DFT results

According to r2SCAN, the (111) face of LaY2Si6N11 in P4bm has a surface energy σ of 1.77 J m-2.

According to r2SCAN, the (112) surface of Cu2SiP2 in I-42d has a surface energy σ of 0.88 J m-2.

At the r2SCAN+rVV10 level, the (22-1) face of TiReO4 in P2/c shows a surface energy σ of 1.61 J m-2.

According to r2SCAN, the (10-14) face of Au3TiTa3O11 in R-3c has a surface energy σ of 0.97 J m-2.

At the r2SCAN level, the (101) surface of LaMg7Al5 in Imm2 shows a surface energy σ of 0.82 J m-2.

At the r2SCAN level, the (21-30) face of InO (indium monoxide) in P63/mmc shows a surface energy σ of 0.70 J m-2.

According to r2SCAN, the (102) face of MgSnSb2 in I-42d has a surface energy σ of 0.53 J m-2.

According to r2SCAN, the (102) face of ordered W0.5Mo0.5Si2 in P4/mmm has a surface energy σ of 2.48 J m-2.

According to r2SCAN, the (0001) face of CaLaAgSeS2 in R3m (remark: may be polar) has a surface energy σ of 0.51 J m-2.

At the r2SCAN level, the (10-11) face of Cu5Al9TiS20 in R-3m shows a surface energy σ of 0.56 J m-2.

At the r2SCAN level, the (010) surface of CaTa2O6 in Pbcn shows a surface energy σ of 1.08 J m-2.

According to r2SCAN+rVV10, the (103) face of Er2HfS5 in Pnma has a surface energy σ of 0.90 J m-2.

At the r2SCAN level, the (114) face of ScSi (scandium monosilicide) in I41/amd shows a surface energy σ of 1.38 J m-2.

At the r2SCAN+D4 level, the (0001) face of YB in R-3m shows a surface energy σ of 1.00 J m-2.

According to r2SCAN, the (20-21) face of MoReSi2 in P-6m2 has a surface energy σ of 2.34 J m-2.

According to r2SCAN+rVV10, the (0001) face of 2H-tungsten telluride has a surface energy σ of 0.20 J m-2.

According to r2SCAN+rVV10, the (11-20) face of CdIn4P4Se in R3m has a surface energy σ of 0.77 J m-2.

At the r2SCAN level, the (210) face of ordered Mg0.25Zn0.75O in Pmn21 shows a surface energy σ of 1.20 J m-2.

According to r2SCAN, the (0001) face of MoIr in P-6m2 has a surface energy σ of 2.58 J m-2.

According to r2SCAN, the (110) face of La3Cu3Bi4 in I-43d has a surface energy σ of 0.97 J m-2.

According to r2SCAN, the (101) face of Ba2Si5N8 in Pmn21 (remark: perhaps lowered by a distortion) has a surface energy σ of 1.78 J m-2.

At the r2SCAN+U level, the (101) face of ZnNiMnF6 in P42nm shows a surface energy σ of 0.79 J m-2.

According to r2SCAN, the (100) face of WO3 (tungsten(VI) oxide) in P2 has a surface energy σ of 0.58 J m-2.

At the r2SCAN level, the (0001) face of Co2AlSi2 in P-3m1 (spin-restricted) shows a surface energy σ of 1.78 J m-2.

According to r2SCAN+rVV10, the (001) face of NdBN2 in P21 has a surface energy σ of 1.57 J m-2.

At the r2SCAN level, the (010) face of Cu2ZnSnSe2S2 in Fmm2 (remark: may be polar) shows a surface energy σ of 0.47 J m-2.

At the r2SCAN level, the (103) face of Na4Pd2O in I4/mmm shows a surface energy σ of 0.49 J m-2.

At the r2SCAN+U level, the (213) face of Pb2TiO6 in P42/mnm shows a surface energy σ of 1.16 J m-2.

At the r2SCAN level, the (101) face of Cs6O in I4/mmm (remark: perhaps lowered by a distortion) shows a surface energy σ of 0.06 J m-2.

According to r2SCAN, the (110) face of wurtzite-derived zinc titanium nitride (remark: may be polar) has a surface energy σ of 1.82 J m-2.

According to r2SCAN+rVV10, the (103) face of AgInSiSe4 in I-4 has a surface energy σ of 0.54 J m-2.

At the r2SCAN level, the (109) surface of TaMo2Si6 in I4/mmm shows a surface energy σ of 2.30 J m-2.